DFT results

- Ti2GaSn [I-4m2]: DFT (PBEsol) computed energy gap 0.00 eV